Calculations on AlGaInSb₃ [Cc] with PBE+D3(BJ) (remark: doubtful: it includes the strain energy of another functional's geometry) yield a formation energy from the elements of -0.09 eV per atom.
Calculations on rutile tantalum dioxide [P4₂/mnm] with revTPSS yield a D(E) averaged from about 0.2 eV below to about 0.2 eV above EF of 0.418 states/eV per atom.